Calculated properties

r2SCAN+rVV10 gives a-Si17C77N6 (at.%, 2.705 g/cm3) (remark: a learned potential made the glass; the alloy has partly unmixed; this method failed its lab check; its conductivities tend to be low) an Allen–Feldman thermal conductivity κAF at T = 100 K of 0.442 W/m-K, an Allen–Feldman thermal conductivity κAF at T = 150 K of 0.758 W/m-K, an Allen–Feldman thermal conductivity κAF at T = 200 K of 1.04 W/m-K, an Allen–Feldman thermal conductivity κAF at T = 250 K of 1.26 W/m-K, an Allen–Feldman thermal conductivity κAF at T = 400 K of 1.70 W/m-K and an Allen–Feldman thermal conductivity κAF at T = 500 K of 1.87 W/m-K. r2SCAN+rVV10 gives amorphous 44.9Al2O3·55.1HfO2 (remark: a learned potential made the glass; this method failed its lab check; its conductivities tend to be low) an Allen–Feldman thermal conductivity κAF at T = 100 K of 0.375 W/m-K, an Allen–Feldman thermal conductivity κAF at T = 150 K of 0.575 W/m-K, an Allen–Feldman thermal conductivity κAF at T = 200 K of 0.738 W/m-K, an Allen–Feldman thermal conductivity κAF at T = 250 K of 0.861 W/m-K, an Allen–Feldman thermal conductivity κAF at T = 400 K of 1.07 W/m-K and an Allen–Feldman thermal conductivity κAF at T = 500 K of 1.14 W/m-K. r2SCAN+rVV10 predicts that a-Ga18Ge35Te26Se21 (remark: a learned potential made the glass; this method failed its lab check; its conductivities tend to be low) has an Allen–Feldman thermal conductivity κAF at T = 600 K of 0.193 W/m-K. r2SCAN+rVV10 gives amorphous 40.8Al2O3·59.2TiO2 (remark: a learned potential made the glass; this method failed its lab check; its conductivities tend to be low) an Allen–Feldman thermal conductivity κAF at T = 100 K of 0.545 W/m-K, an Allen–Feldman thermal conductivity κAF at T = 150 K of 0.851 W/m-K, an Allen–Feldman thermal conductivity κAF at T = 200 K of 1.08 W/m-K, an Allen–Feldman thermal conductivity κAF at T = 250 K of 1.25 W/m-K, an Allen–Feldman thermal conductivity κAF at T = 400 K of 1.54 W/m-K and an Allen–Feldman thermal conductivity κAF at T = 500 K of 1.63 W/m-K. r2SCAN+rVV10 predicts that amorphous Ge36As18Te46 (remark: a learned potential made the glass; this method failed its lab check; its conductivities tend to be low) has an Allen–Feldman thermal conductivity κAF at T = 100 K of 0.140 W/m-K, an Allen–Feldman thermal conductivity κAF at T = 150 K of 0.147 W/m-K, an Allen–Feldman thermal conductivity κAF at T = 200 K of 0.149 W/m-K, an Allen–Feldman thermal conductivity κAF at T = 250 K of 0.151 W/m-K, an Allen–Feldman thermal conductivity κAF at T = 400 K of 0.152 W/m-K and an Allen–Feldman thermal conductivity κAF at T = 500 K of 0.152 W/m-K. r2SCAN+rVV10 predicts that amorphous Ge6Se94 (remark: a learned potential made the glass; this method failed its lab check; its conductivities tend to be low) has an Allen–Feldman thermal conductivity κAF at T = 100 K of 0.117 W/m-K, an Allen–Feldman thermal conductivity κAF at T = 150 K of 0.123 W/m-K, an Allen–Feldman thermal conductivity κAF at T = 200 K of 0.125 W/m-K, an Allen–Feldman thermal conductivity κAF at T = 250 K of 0.126 W/m-K, an Allen–Feldman thermal conductivity κAF at T = 400 K of 0.127 W/m-K and an Allen–Feldman thermal conductivity κAF at T = 500 K of 0.127 W/m-K. r2SCAN+rVV10 gives a-Al0.54La0.46O1.206N0.196 (remark: a learned potential made the glass; this method failed its lab check; its conductivities tend to be low) an Allen–Feldman thermal conductivity κAF at T = 100 K of 0.378 W/m-K, an Allen–Feldman thermal conductivity κAF at T = 150 K of 0.532 W/m-K, an Allen–Feldman thermal conductivity κAF at T = 200 K of 0.643 W/m-K, an Allen–Feldman thermal conductivity κAF at T = 250 K of 0.721 W/m-K, an Allen–Feldman thermal conductivity κAF at T = 400 K of 0.846 W/m-K and an Allen–Feldman thermal conductivity κAF at T = 500 K of 0.884 W/m-K. r2SCAN+rVV10 predicts that a-Ge40Se28S32 (remark: a learned potential made the glass; this method failed its lab check; its conductivities tend to be low) has an Allen–Feldman thermal conductivity κAF at T = 600 K of 0.205 W/m-K. r2SCAN+rVV10 gives a-As22Sb22Te32Se24 (remark: a learned potential made the glass; this method failed its lab check; its conductivities tend to be low) an Allen–Feldman thermal conductivity κAF at T = 100 K of 0.132 W/m-K, an Allen–Feldman thermal conductivity κAF at T = 150 K of 0.137 W/m-K, an Allen–Feldman thermal conductivity κAF at T = 200 K of 0.139 W/m-K, an Allen–Feldman thermal conductivity κAF at T = 250 K of 0.140 W/m-K, an Allen–Feldman thermal conductivity κAF at T = 400 K of 0.142 W/m-K and an Allen–Feldman thermal conductivity κAF at T = 500 K of 0.142 W/m-K. r2SCAN+rVV10 gives amorphous 52.1HfO2·24.5TiO2·17ZrO2·6.4Sc2O3 (remark: a learned potential made the glass; this method failed its lab check; its conductivities tend to be low) an Allen–Feldman thermal conductivity κAF at T = 100 K of 0.410 W/m-K, an Allen–Feldman thermal conductivity κAF at T = 150 K of 0.589 W/m-K, an Allen–Feldman thermal conductivity κAF at T = 200 K of 0.725 W/m-K, an Allen–Feldman thermal conductivity κAF at T = 250 K of 0.824 W/m-K, an Allen–Feldman thermal conductivity κAF at T = 400 K of 0.985 W/m-K and an Allen–Feldman thermal conductivity κAF at T = 500 K of 1.04 W/m-K. r2SCAN+rVV10 gives a-Si72N5H23 (at.%, 2.195 g/cm3) (remark: a learned potential made the glass; this method failed its lab check; its conductivities tend to be low) an Allen–Feldman thermal conductivity κAF at T = 100 K of 0.361 W/m-K, an Allen–Feldman thermal conductivity κAF at T = 150 K of 0.466 W/m-K, an Allen–Feldman thermal conductivity κAF at T = 200 K of 0.528 W/m-K, an Allen–Feldman thermal conductivity κAF at T = 250 K of 0.566 W/m-K, an Allen–Feldman thermal conductivity κAF at T = 400 K of 0.619 W/m-K and an Allen–Feldman thermal conductivity κAF at T = 500 K of 0.633 W/m-K. r2SCAN+rVV10 predicts that amorphous 66.7SiO2-33.3PbO (mol%) (remark: a learned potential made the glass; this method failed its lab check; its conductivities tend to be low) has an Allen–Feldman thermal conductivity κAF at T = 600 K of 0.626 W/m-K.